With r²SCAN+rVV10, we obtain for a Mo5Si3(110) [I4/mcm]/GaAsO4(01-12) [P3121] junction a closest atomic contact across the interface of 1.87 Å. With r²SCAN+rVV10, we obtain for a KCl(110) [Fm-3m]/CuInS2(110) [I-42d] junction a work of separation W_sep of 0.451 J m-2, a closest atomic contact across the interface of 2.55 Å and an interface dipole barrier of -1.75 eV. Calculations on monolayer SnS2 on W(110) with r²SCAN+rVV10 (remark: the sheet didn't stay whole) yield an unrelaxed W_sep of 7.59 J m-2, a sheet-to-surface distance of 1.78 Å, a WF of the contact of 4.91 eV and a vacuum level shift on adding the 2D layer of 0.960 eV. With r²SCAN+rVV10, we obtain for a TmMg(110) [Pm-3m]/La2BiO2(101) [I4/mmm] junction a work of separation W_sep of 1.87 J m-2, a closest atomic contact across the interface of 2.09 Å and a Φ(TmMg) − Φ(La2BiO2) of 0.660 eV. Calculations on an Au(100) [Fm-3m]/BaS(100) [Fm-3m] junction with r²SCAN+rVV10 (remark: this method failed a lab check: work of separation) yield a work of separation W_sep of 0.886 J m-2. Calculations on a NbN(10-10) [P-6m2]/Zn3Mo2O9(001) [P21/m] junction with r²SCAN+rVV10 (remark: this method failed a lab check: work of separation) yield a work of separation W_sep of 0.904 J m-2. With r²SCAN+rVV10 with HSE06 band edges, we obtain for the As2S3(010) [P21/c]/SrZrO3(001) [Pnma] interface a valence band offset ΔEv (positive if lower in SrZrO3) of 0.627 eV and a conduction band offset ΔEc (positive if lower in SrZrO3) of -1.97 eV. With r²SCAN+rVV10 with HSE06 band edges, we obtain for the As2O5(110) [P212121]/Te2O5(10-1) [P21] interface, coincidence cell 2 a valence band offset ΔEv (positive if lower in Te2O5) of 0.216 eV and a conduction band offset ΔEc (positive if lower in Te2O5) of 0.670 eV. Calculations on a HoRh(110) [Pm-3m]/RbCl(110) [Fm-3m] junction, coincidence cell 3 with r²SCAN+rVV10 (remark: this method failed a lab check: work of separation) yield a work of separation W_sep of 0.585 J m-2. Calculations on a ZnSiO3(110) [C2/c]/RbSmO2(0001) [R-3m] junction with r²SCAN+rVV10 yield a work of separation W_sep of 0.270 J m-2, a closest atomic contact across the interface of 2.91 Å and an interface dipole barrier of 2.23 eV. With r²SCAN+rVV10, we obtain for single-layer HfS2 on a HfSiS electrode an unrelaxed W_sep of 0.264 J m-2, a sheet-to-surface distance of 3.27 Å, a WF of the contact of 4.73 eV and a vacuum level shift on adding the 2D layer of 0.415 eV. With r²SCAN+rVV10, we obtain for Fm-3m Mg2Si(110) on P63mc BeO(11-20), fit 2 a work of separation W_sep of 0.395 J m-2, a closest atomic contact across the interface of 2.30 Å and an interface dipole barrier of 0.821 eV. With r²SCAN+rVV10, we obtain for an InGaO3(10-12) [P63/mmc]/Na2HgO2(001) [I4/mmm] junction a work of separation W_sep of 0.567 J m-2, a closest atomic contact across the interface of 2.31 Å and an interface dipole barrier of 1.97 eV. With r²SCAN+rVV10, we obtain for a NaInS2(10-14) [R-3m]/FeP2(101) [Pnnm] junction a work of separation W_sep of 1.10 J m-2, a closest atomic contact across the interface of 2.15 Å and an interface dipole barrier of -1.09 eV. Calculations on a GaO2H(100) [Pnma]/RbNdSe2(10-14) [R-3m] junction with r²SCAN+rVV10 yield a work of separation W_sep of 0.621 J m-2, a closest atomic contact across the interface of 2.49 Å and an interface dipole barrier of 0.528 eV. With r²SCAN+rVV10, we obtain for P21/c MoO2(010) on Pm-3m YPd3(100), fit 3 a work of separation W_sep of 1.98 J m-2, a closest atomic contact across the interface of 2.07 Å and a Φ(MoO2) − Φ(YPd3) of 2.44 eV.